Relaxed structures from a DFT study of an ordered monolayer of the phosphonic acid C7H9O3P (R-PO(OH)2 → RPO3H* + ½ H2, R = benzyl) on bare TiN(100)

They can include metastable forms, forms that only their symmetry keeps from distorting, and reference structures, such as a clean host or a free molecule. Many lattices were held, and may come from another functional. Learned potentials proposed many of the starting structures, and made any amorphous part.

A slab (14 C, 16 H, 20 N, 6 O, 2 P and 20 Ti atoms), relaxed in rev-vdW-DF2 with the first 20 atoms held:
78
Lattice="0 10.77 0 -4.1423 -0.8285 0 0 0 36" pbc="T T F"
Ti -2.071 -0.414 1
N 0 0 1
N -2.485 1.657 1
Ti -0.414 2.071 1
Ti -2.9 3.728 1
N -0.828 4.142 1
N -3.314 5.799 1
Ti -1.243 6.213 1
Ti -3.728 7.87 1
N -1.657 8.285 1
N -2.071 -0.414 3.112
Ti 0 0 3.112
Ti -2.485 1.657 3.112
N -0.414 2.071 3.112
N -2.9 3.728 3.112
Ti -0.828 4.142 3.112
Ti -3.314 5.799 3.112
N -1.243 6.214 3.112
N -3.728 7.87 3.112
Ti -1.657 8.285 3.112
Ti -2.076 -0.395 5.239
Ti -0.421 2.071 5.235
Ti -2.902 3.724 5.232
Ti -1.237 6.199 5.218
Ti -3.726 7.869 5.232
N -1.656 8.287 5.238
N -0.002 0.002 5.253
N -2.491 1.659 5.266
N -0.83 4.138 5.255
N -3.312 5.798 5.26
Ti -1.655 8.287 7.229
N -0.434 2.073 7.311
N -2.91 3.715 7.306
N -1.23 6.239 7.291
N -2.065 10.343 7.343
Ti -2.498 1.646 7.377
Ti -0.827 4.14 7.372
Ti -3.314 5.81 7.396
N -3.725 7.87 7.355
Ti -0.001 10.768 7.355
O -0.937 4.288 9.35
O -3.097 5.707 9.404
O -4.102 -0.665 9.454
O -2.68 1.48 9.526
P -2.056 4.902 10.201
H -1.098 10.35 10.203
P -3.164 0.236 10.298
H -2.806 2.885 10.421
O -1.948 10.105 10.745
H -0.985 6.855 10.897
O -2.711 3.705 11.008
H -3.339 7.843 11.279
H -0.6 2.366 11.483
C -1.367 5.984 11.457
C -4.084 0.709 11.798
H -0.491 5.472 11.877
H -0.609 0.682 11.997
C -3.285 7.394 12.276
C -2.33 6.404 12.528
C -3.361 1.047 13.083
H -3.966 3.115 13.1
H -0.751 9.406 13.066
C -0.008 8.64 13.284
H -2.677 9.802 13.415
C -3.451 2.325 13.646
C -2.706 0.046 13.813
C -2.262 5.835 13.805
H -1.515 5.064 14.011
C -4.063 7.257 14.563
C -3.117 6.267 14.82
C -2.896 2.596 14.897
C -2.131 0.321 15.053
H -2.996 3.596 15.322
H -0.601 8.411 15.353
C -2.223 1.599 15.603
H -1.617 10.298 15.601
H -3.04 5.832 15.821
H -1.771 1.818 16.573

A slab (14 C, 16 H, 20 N, 6 O, 2 P and 20 Ti atoms), relaxed in rev-vdW-DF2 with the first 20 atoms held:
78
Lattice="0 10.77 0 -4.1423 -0.8285 0 0 0 36" pbc="T T F"
Ti -2.071 -0.414 1
N 0 0 1
N -2.485 1.657 1
Ti -0.414 2.071 1
Ti -2.9 3.728 1
N -0.828 4.142 1
N -3.314 5.799 1
Ti -1.243 6.213 1
Ti -3.728 7.87 1
N -1.657 8.285 1
N -2.071 -0.414 3.112
Ti 0 0 3.112
Ti -2.485 1.657 3.112
N -0.414 2.071 3.112
N -2.9 3.728 3.112
Ti -0.828 4.142 3.112
Ti -3.314 5.799 3.112
N -1.243 6.214 3.112
N -3.728 7.87 3.112
Ti -1.657 8.285 3.112
Ti -2.076 -0.403 5.239
Ti -2.895 3.713 5.242
N -3.312 5.798 5.219
Ti -1.24 6.198 5.195
Ti -3.73 7.885 5.239
N -0.002 0.003 5.269
N -2.484 1.657 5.267
Ti -0.412 2.073 5.257
N -0.827 4.135 5.276
N -1.657 8.286 5.253
N -1.246 6.217 7.22
N -2.897 3.732 7.344
Ti -3.315 5.796 7.271
N -3.727 7.865 7.346
Ti -1.654 8.262 7.301
N -2.08 10.327 7.316
Ti -2.483 1.67 7.378
N -0.406 2.095 7.352
Ti -0.837 4.176 7.415
Ti -4.138 9.913 7.396
O -0.186 0.028 9.432
O -3.45 5.845 9.407
O -2.322 1.501 9.456
O -0.945 4.756 9.469
H -2.573 7.038 9.647
O -1.624 7.419 9.623
P -0.624 6.156 9.981
P -1.119 0.929 10.249
H -3.66 1.555 10.3
O -0.32 2.133 10.878
H -2.258 9.889 11.132
H -2.743 3.642 11.234
C -1.809 -0.003 11.631
H -3.751 8.282 11.552
C -0.749 6.225 11.775
H -2.645 0.587 12.032
H -1.789 5.892 11.962
H -0.734 7.302 12.015
C -2.94 3.805 12.3
C -3.996 8.608 12.569
C -3.966 4.661 12.711
C -0.91 10.338 12.759
H -1.285 2.575 12.914
C -2.121 3.188 13.251
H -2.458 7.42 13.499
C -3.267 8.131 13.659
C -1.2 -0.01 14.063
C -0.007 5.715 14.085
H -2.047 0.659 14.229
H -0.8 6.39 14.418
C -2.333 3.393 14.614
C -3.35 4.252 15.032
C -3.57 8.552 14.955
C -0.462 10.294 15.153
H -1.678 2.912 15.345
H -2.99 8.174 15.801
H -3.518 4.438 16.096
H -0.717 -0.141 16.162

A slab (14 C, 16 H, 20 N, 6 O, 2 P and 20 Ti atoms), relaxed in rev-vdW-DF2 with the first 20 atoms held:
78
Lattice="0 10.77 0 -4.1423 -0.8285 0 0 0 36" pbc="T T F"
Ti -2.071 -0.414 1
N 0 0 1
N -2.485 1.657 1
Ti -0.414 2.071 1
Ti -2.9 3.728 1
N -0.828 4.142 1
N -3.314 5.799 1
Ti -1.243 6.213 1
Ti -3.728 7.87 1
N -1.657 8.285 1
N -2.071 -0.414 3.112
Ti 0 0 3.112
Ti -2.485 1.657 3.112
N -0.414 2.071 3.112
N -2.9 3.728 3.112
Ti -0.828 4.142 3.112
Ti -3.314 5.799 3.112
N -1.243 6.214 3.112
N -3.728 7.87 3.112
Ti -1.657 8.285 3.112
N -4.142 -0.828 5.236
Ti -2.071 -0.409 5.23
Ti -0.423 2.089 5.221
Ti -2.901 3.732 5.239
Ti -1.241 6.208 5.24
Ti -3.719 7.852 5.23
N -1.653 8.283 5.244
N -2.49 1.66 5.263
N -0.831 4.147 5.262
N -3.312 5.795 5.269
Ti -0.001 10.768 7.228
N -2.071 -0.413 7.348
N -0.429 2.045 7.294
N -2.9 3.741 7.318
N -1.244 6.208 7.322
N -3.713 7.89 7.321
Ti -1.646 8.291 7.334
Ti -2.487 1.642 7.399
Ti -0.839 4.144 7.387
Ti -3.313 5.813 7.383
O -2.7 1.733 9.415
O -0.732 3.956 9.374
O -1.478 8.213 9.405
O -3.456 6.005 9.544
H -2.715 8.427 10.094
P -3.751 2.515 10.221
P -0.229 7.856 10.247
H -3.069 4.557 10.467
O -3.647 8.393 10.559
H -0.238 1.219 11.043
O -3.103 3.724 11.033
C -0.272 2.228 11.489
H -1.325 2.518 11.592
H -1.033 6.153 11.698
C -0.814 7.224 11.845
H -1.78 7.725 12.025
H -2.332 -0.135 12.442
C -3.76 1.434 12.844
C -4.061 6.622 13.041
C -2.711 0.572 13.188
H -3.399 4.578 13.185
H -0.358 9.561 13.154
H -0.953 3.794 13.56
C -3.36 5.569 13.637
C -3.981 7.894 13.625
C -0.112 3.143 13.815
C -2.166 0.602 14.474
H -1.344 -0.067 14.733
C -2.626 5.772 14.808
C -3.249 8.098 14.794
C -3.714 2.343 15.1
H -3.202 9.097 15.233
H -2.099 4.931 15.264
C -2.667 1.483 15.434
C -2.572 7.035 15.395
H -4.115 3.037 15.843
H -1.988 7.198 16.305
H -2.232 1.502 16.436

A slab (7 C, 8 H, 12 N, 3 O, 1 P and 12 Ti atoms), relaxed in rev-vdW-DF2 with the first 12 atoms held:
43
Lattice="-3.3138 5.7992 0 -4.1423 -0.8285 0 0 0 36" pbc="T T F"
Ti -2.071 -0.414 1
N 0 0 1
Ti -4.557 1.243 1
N -2.485 1.657 1
N -4.971 3.314 1
Ti -2.9 3.728 1
N -2.071 -0.414 3.112
Ti 0 0 3.112
N -4.557 1.243 3.112
Ti -2.485 1.657 3.112
Ti -4.971 3.314 3.112
N -2.9 3.728 3.112
Ti -4.556 1.248 5.243
N -2.484 1.656 5.247
Ti -2.906 3.745 5.23
Ti -5.378 5.363 5.236
N -4.141 -0.822 5.256
N -4.971 3.309 5.266
Ti -2.486 1.66 7.243
N -2.061 -0.397 7.334
N -2.908 3.711 7.316
Ti -4.138 -0.825 7.361
N -4.556 1.244 7.368
Ti -4.969 3.306 7.401
O -5.156 3.406 9.439
O -7.291 4.863 9.448
P -6.071 4.331 10.248
H -1.103 -0.07 10.254
O -1.969 -0.214 10.795
H -3.144 3.442 11.283
H -5.046 1.309 11.352
C -2.553 4.28 11.693
H -3.26 4.944 12.215
C -4.876 1.812 12.308
C -5.63 2.948 12.63
H -3.296 0.474 12.905
C -3.911 1.329 13.192
C -5.394 3.592 13.851
H -5.984 4.473 14.119
C -3.693 1.967 14.416
C -4.436 3.102 14.742
H -2.921 1.599 15.097
H -4.262 3.619 15.689

A slab (7 C, 8 H, 12 N, 3 O, 1 P and 12 Ti atoms), relaxed in rev-vdW-DF2 with the first 12 atoms held:
43
Lattice="-3.3138 5.7992 0 -4.1423 -0.8285 0 0 0 36" pbc="T T F"
Ti -2.071 -0.414 1
N 0 0 1
Ti -4.557 1.243 1
N -2.485 1.657 1
N -4.971 3.314 1
Ti -2.9 3.728 1
N -2.071 -0.414 3.112
Ti 0 0 3.112
N -4.557 1.243 3.112
Ti -2.485 1.657 3.112
Ti -4.971 3.314 3.112
N -2.9 3.728 3.112
Ti -4.556 1.247 5.243
N -2.484 1.655 5.246
Ti -2.906 3.745 5.231
Ti -5.378 5.362 5.237
N -4.142 -0.823 5.254
N -4.971 3.308 5.267
Ti -2.487 1.659 7.242
N -2.061 -0.398 7.333
N -2.909 3.709 7.317
Ti -4.139 -0.826 7.358
N -4.557 1.243 7.366
Ti -4.97 3.303 7.403
O -7.294 4.867 9.437
O -5.163 3.403 9.45
H -1.104 -0.054 10.228
P -6.074 4.344 10.243
O -1.971 -0.195 10.773
H -3.201 3.507 11.313
C -2.589 4.341 11.701
H -1.568 1.834 11.914
H -3.288 5.051 12.17
C -5.317 1.677 12.682
C -5.725 3.015 12.704
H -4.164 0.133 13.65
C -4.456 1.186 13.665
C -5.236 3.857 13.712
H -5.537 4.91 13.73
C -3.982 2.026 14.675
C -4.37 3.367 14.691
H -3.299 1.642 15.437
H -3.992 4.037 15.468

A slab (7 C, 8 H, 12 N, 3 O, 1 P and 12 Ti atoms), relaxed in rev-vdW-DF2 with the first 12 atoms held:
43
Lattice="-3.3138 5.7992 0 -4.1423 -0.8285 0 0 0 36" pbc="T T F"
Ti -2.071 -0.414 1
N 0 0 1
Ti -4.557 1.243 1
N -2.485 1.657 1
N -4.971 3.314 1
Ti -2.9 3.728 1
N -2.071 -0.414 3.112
Ti 0 0 3.112
N -4.557 1.243 3.112
Ti -2.485 1.657 3.112
Ti -4.971 3.314 3.112
N -2.9 3.728 3.112
Ti -2.073 -0.397 5.231
Ti -4.554 1.22 5.237
N -4.972 3.312 5.247
Ti -2.903 3.733 5.243
N -2.488 1.662 5.254
N -3.312 5.795 5.267
Ti -4.973 3.317 7.244
N -4.573 1.255 7.331
N -5.372 5.371 7.316
Ti -2.49 1.658 7.357
N -2.901 3.729 7.368
Ti -3.313 5.79 7.403
O -4.021 -0.652 9.44
O -2.576 1.484 9.445
P -3.546 0.569 10.234
H -1.469 2.06 10.215
O -4.737 1.48 10.709
H -5.21 5.113 11.336
C -2.755 -0.098 11.714
H -6.802 4.956 12.079
H -3.293 2.623 12.231
C -2.324 0.792 12.862
C -2.666 2.144 12.986
H -4.592 4.943 13.785
C -1.537 0.205 13.865
C -2.205 2.891 14.073
H -2.463 3.952 14.147
C -1.081 0.949 14.953
C -1.411 2.302 15.057
H -0.453 0.476 15.712
H -5.178 2.069 15.894

A slab (14 C, 16 H, 28 N, 6 O, 2 P and 28 Ti atoms), relaxed in rev-vdW-DF2 with the first 28 atoms held:
94
Lattice="-5.7992 7.4561 0 -5.7992 -3.3138 0 0 0 36" pbc="T T F"
Ti -6.214 -1.243 1
N -4.142 -0.829 1
Ti -2.071 -0.414 1
N 0 0 1
N -6.628 0.828 1
Ti -4.557 1.243 1
N -2.485 1.657 1
N -9.113 2.485 1
Ti -7.042 2.9 1
N -4.971 3.314 1
Ti -2.9 3.728 1
Ti -9.527 4.556 1
N -7.456 4.971 1
Ti -5.385 5.385 1
N -6.214 -1.243 3.112
Ti -4.142 -0.829 3.112
N -2.071 -0.414 3.112
Ti 0 0 3.112
Ti -6.628 0.828 3.112
N -4.557 1.243 3.112
Ti -2.485 1.657 3.112
Ti -9.113 2.485 3.112
N -7.042 2.9 3.112
Ti -4.971 3.314 3.112
N -2.9 3.728 3.112
N -9.527 4.557 3.112
Ti -7.456 4.971 3.112
N -5.385 5.385 3.112
Ti -6.235 -1.242 5.228
N -4.141 -0.83 5.245
Ti -2.053 -0.391 5.228
Ti -8.678 0.414 5.237
Ti -4.557 1.242 5.225
Ti -7.06 2.876 5.233
N -4.972 3.315 5.245
Ti -9.545 4.541 5.222
N -7.456 4.971 5.241
Ti -5.369 5.399 5.226
N -5.801 -3.31 5.257
N -6.622 0.827 5.267
N -2.492 1.659 5.268
N -9.113 2.48 5.254
Ti -4.134 -0.822 7.235
Ti -4.977 3.303 7.23
Ti -7.456 4.976 7.224
N -6.194 -1.251 7.302
N -4.555 1.242 7.349
Ti -9.116 2.492 7.349
N -2.92 3.74 7.332
N -9.514 4.571 7.313
N -5.401 5.368 7.339
N -2.074 -0.427 7.374
Ti -0.006 0.004 7.368
Ti -6.622 0.829 7.405
Ti -2.487 1.645 7.417
N -7.037 2.911 7.382
O -6.664 0.597 9.427
O -2.39 1.824 9.431
O -9.302 2.62 9.503
O -11.393 4.152 9.463
H -5.716 4.738 10.003
P -7.583 -0.335 10.235
P -10.126 3.729 10.181
H -8.988 1.32 10.363
O -9.207 5.045 10.352
H -6.888 2.619 10.471
H -8.297 4.838 10.681
O -8.721 0.523 10.93
C -5.962 4.481 11.039
H -5.866 -1.605 11.166
H -2.152 -0.04 11.182
C -6.635 3.283 11.3
C -6.653 -0.993 11.633
C -10.515 3.244 11.879
H -6.162 -0.139 12.127
C -5.55 5.314 12.087
C -2.308 0.326 12.201
H -11.013 4.114 12.344
H -9.545 3.129 12.397
C -1.705 1.531 12.595
C -6.939 2.922 12.616
H -3.587 -1.312 12.762
H -7.46 1.981 12.813
C -3.122 -0.378 13.088
C -5.879 4.95 13.4
C -6.57 3.768 13.664
C -1.936 2.009 13.893
H -7.271 -0.365 14.208
H -5.583 5.604 14.226
C -3.35 0.107 14.378
H -6.811 3.502 14.697
C -2.753 1.304 14.779
H -3.994 -0.446 15.067
H -2.925 1.693 15.786

A slab (14 C, 16 H, 28 N, 6 O, 2 P and 28 Ti atoms), relaxed in rev-vdW-DF2 with the first 28 atoms held:
94
Lattice="-5.7992 7.4561 0 -5.7992 -3.3138 0 0 0 36" pbc="T T F"
Ti -6.214 -1.243 1
N -4.142 -0.829 1
Ti -2.071 -0.414 1
N 0 0 1
N -6.628 0.828 1
Ti -4.557 1.243 1
N -2.485 1.657 1
N -9.113 2.485 1
Ti -7.042 2.9 1
N -4.971 3.314 1
Ti -2.9 3.728 1
Ti -9.527 4.556 1
N -7.456 4.971 1
Ti -5.385 5.385 1
N -6.214 -1.243 3.112
Ti -4.142 -0.829 3.112
N -2.071 -0.414 3.112
Ti 0 0 3.112
Ti -6.628 0.828 3.112
N -4.557 1.243 3.112
Ti -2.485 1.657 3.112
Ti -9.113 2.485 3.112
N -7.042 2.9 3.112
Ti -4.971 3.314 3.112
N -2.9 3.728 3.112
N -9.527 4.557 3.112
Ti -7.456 4.971 3.112
N -5.385 5.385 3.112
Ti -6.219 -1.223 5.225
N -4.144 -0.829 5.229
Ti -2.071 -0.432 5.22
Ti -8.695 0.438 5.245
Ti -4.574 1.271 5.211
N -2.488 1.661 5.246
Ti -9.505 4.532 5.22
Ti -5.388 5.359 5.234
N -5.797 7.453 5.235
N -6.631 0.832 5.273
N -9.115 2.482 5.274
Ti -7.045 2.896 5.254
N -4.97 3.318 5.266
N -7.452 4.965 5.265
Ti -4.136 -0.827 7.211
Ti -0.016 -0.003 7.213
Ti -2.488 1.652 7.245
N -4.536 1.237 7.263
N -7.044 2.892 7.329
N -9.552 4.576 7.306
N -6.207 -1.263 7.37
N -2.079 -0.404 7.364
N -8.684 0.409 7.38
Ti -6.611 0.808 7.398
Ti -9.117 2.481 7.409
Ti -4.972 3.336 7.39
Ti -7.46 4.981 7.394
N -5.397 5.395 7.356
O -6.114 0.794 9.482
O -9.182 2.762 9.473
O -4.997 3.143 9.456
O -7.64 4.869 9.469
H -4.906 -2.159 9.604
O -3.596 1.048 9.951
P -5.087 1.754 10.067
P -8.721 4.045 10.154
C -4.314 -2.275 10.53
H -2.93 1.548 10.474
H -6.369 6.655 10.521
H -3.843 -1.296 10.722
C -6.21 7.129 11.497
O -8.142 3.657 11.61
C -5.198 -2.686 11.673
C -5.349 1.844 11.859
H -6.401 2.133 11.986
H -8.642 2.911 12.019
H -5.231 0.812 12.233
H -7.768 5.972 12.429
H -5.899 4.388 12.543
C -4.437 2.813 12.56
C -7.005 6.738 12.578
H -2.763 1.446 12.751
C -4.889 4.106 12.842
C -3.132 2.459 12.935
C -5.002 -2.137 12.951
H -4.214 -1.392 13.099
C -4.068 5.021 13.503
C -8.099 0.065 13.577
C -0.999 -0.172 13.847
H -10.254 2.698 13.75
H -7.09 -0.233 13.863
C -8.566 1.348 13.871
C -5.792 -2.534 14.031
H -7.922 2.061 14.394
H -1.618 -0.489 14.691
H -5.62 -2.1 15.02

A slab (14 C, 16 H, 28 N, 6 O, 2 P and 28 Ti atoms), relaxed in rev-vdW-DF2 with the first 28 atoms held:
94
Lattice="-5.7992 7.4561 0 -5.7992 -3.3138 0 0 0 36" pbc="T T F"
Ti -6.214 -1.243 1
N -4.142 -0.829 1
Ti -2.071 -0.414 1
N 0 0 1
N -6.628 0.828 1
Ti -4.557 1.243 1
N -2.485 1.657 1
N -9.113 2.485 1
Ti -7.042 2.9 1
N -4.971 3.314 1
Ti -2.9 3.728 1
Ti -9.527 4.556 1
N -7.456 4.971 1
Ti -5.385 5.385 1
N -6.214 -1.243 3.112
Ti -4.142 -0.829 3.112
N -2.071 -0.414 3.112
Ti 0 0 3.112
Ti -6.628 0.828 3.112
N -4.557 1.243 3.112
Ti -2.485 1.657 3.112
Ti -9.113 2.485 3.112
N -7.042 2.9 3.112
Ti -4.971 3.314 3.112
N -2.9 3.728 3.112
N -9.527 4.557 3.112
Ti -7.456 4.971 3.112
N -5.385 5.385 3.112
Ti -6.236 -1.243 5.227
N -4.141 -0.829 5.24
Ti -2.051 -0.392 5.228
Ti -8.677 0.416 5.239
Ti -4.557 1.245 5.225
Ti -7.058 2.878 5.234
N -4.971 3.316 5.248
Ti -9.545 4.541 5.219
N -7.456 4.971 5.244
Ti -5.37 5.398 5.229
N -5.801 -3.311 5.258
N -6.621 0.827 5.268
N -2.493 1.659 5.267
N -9.112 2.481 5.252
Ti -4.134 -0.823 7.223
Ti -4.976 3.307 7.236
Ti -7.456 4.978 7.234
N -6.195 -1.253 7.302
N -4.555 1.242 7.349
Ti -9.111 2.498 7.346
N -2.916 3.743 7.337
N -9.518 4.573 7.301
N -5.398 5.37 7.346
N -2.077 -0.426 7.374
Ti -0.008 0.002 7.371
Ti -6.619 0.827 7.407
Ti -2.489 1.644 7.413
N -7.034 2.91 7.376
O -6.632 0.562 9.442
O -2.411 1.821 9.429
O -9.234 2.711 9.481
O -11.399 4.137 9.481
H -5.743 4.843 10.088
P -7.609 -0.33 10.224
P -10.08 3.796 10.158
O -9.105 5.088 10.219
H -8.952 1.391 10.315
H -3.675 -1.561 10.635
H -6.867 2.723 10.635
O -8.738 0.57 10.87
C -5.857 4.557 11.139
H -5.976 -1.643 11.268
H -1.585 -0.342 11.402
C -6.508 3.36 11.446
C -6.784 -1.019 11.677
C -10.349 3.325 11.884
H -6.335 -0.183 12.238
C -2.114 0.111 12.245
C -5.337 5.37 12.151
H -9.337 3.239 12.323
H -10.834 4.181 12.389
C -1.921 1.472 12.525
C -6.679 2.979 12.777
H -3.045 -1.736 12.855
C -2.963 -0.662 13.041
H -7.189 2.041 13.015
C -5.523 4.982 13.486
C -2.631 2.051 13.585
H -2.512 3.118 13.793
C -6.195 3.802 13.799
C -3.667 -0.076 14.096
H -5.138 5.619 14.289
C -3.504 1.286 14.359
H -4.334 -0.681 14.716
H -6.334 3.518 14.845
H -4.057 1.757 15.174

A slab (14 C, 16 H, 28 N, 6 O, 2 P and 28 Ti atoms), relaxed in rev-vdW-DF2 with the first 28 atoms held:
94
Lattice="-5.7992 7.4561 0 -5.7992 -3.3138 0 0 0 36" pbc="T T F"
Ti -6.214 -1.243 1
N -4.142 -0.829 1
Ti -2.071 -0.414 1
N 0 0 1
N -6.628 0.828 1
Ti -4.557 1.243 1
N -2.485 1.657 1
N -9.113 2.485 1
Ti -7.042 2.9 1
N -4.971 3.314 1
Ti -2.9 3.728 1
Ti -9.527 4.556 1
N -7.456 4.971 1
Ti -5.385 5.385 1
N -6.214 -1.243 3.112
Ti -4.142 -0.829 3.112
N -2.071 -0.414 3.112
Ti 0 0 3.112
Ti -6.628 0.828 3.112
N -4.557 1.243 3.112
Ti -2.485 1.657 3.112
Ti -9.113 2.485 3.112
N -7.042 2.9 3.112
Ti -4.971 3.314 3.112
N -2.9 3.728 3.112
N -9.527 4.557 3.112
Ti -7.456 4.971 3.112
N -5.385 5.385 3.112
N -5.799 -3.312 5.247
Ti -6.193 -1.226 5.224
Ti -2.089 -0.434 5.216
Ti -8.683 0.435 5.218
Ti -4.578 1.227 5.224
N -2.486 1.657 5.239
Ti -7.06 2.898 5.24
N -4.971 3.312 5.249
Ti -9.506 4.558 5.239
Ti -5.385 5.384 5.239
N -4.141 -0.831 5.258
N -6.63 0.831 5.26
N -9.119 2.487 5.261
N -7.449 4.969 5.262
Ti -2.487 1.657 7.221
Ti -4.98 3.312 7.241
Ti -11.591 4.144 7.236
N -2.055 -0.389 7.313
N -7.029 2.908 7.337
N -2.918 3.706 7.314
N -9.538 4.547 7.339
N -6.22 -1.258 7.35
Ti -4.153 -0.808 7.386
Ti -6.62 0.802 7.39
N -4.553 1.258 7.354
Ti -9.105 2.467 7.37
Ti -7.461 4.998 7.371
N -5.384 5.386 7.38
O -3.966 -0.805 9.407
O -6.843 0.756 9.434
O -8.88 2.356 9.482
O -7.643 5.17 9.505
P -3.124 -1.775 10.224
P -7.606 1.822 10.202
H -9.523 3.573 10.211
H -6.955 3.924 10.186
O -6.631 3.026 10.55
O -9.794 4.438 10.689
H -2.084 -0.026 11.414
H -3.289 3.861 11.524
C -2.655 -0.912 11.739
C -8.223 1.184 11.778
H -3.606 -0.558 12.177
H -5.758 6.579 12.186
H -8.625 2.081 12.288
C -7.269 0.447 12.682
C -7.669 5.717 12.723
H -5.79 2.021 12.763
H -2.745 2.027 12.807
C -6.279 5.864 12.832
C -6.072 1.029 13.125
C -7.613 -0.828 13.152
H -9.405 4.671 13.465
C -8.322 4.794 13.553
C -5.563 5.118 13.772
H -4.481 5.248 13.861
C -5.257 0.357 14.038
C -6.795 -1.504 14.06
H -4.335 0.828 14.39
H -1.28 0.816 14.415
C -5.617 -0.908 14.513
C -7.604 4.043 14.485
C -6.221 4.209 14.602
H -8.125 3.327 15.127
H -4.978 -1.426 15.232
H -5.659 3.624 15.334
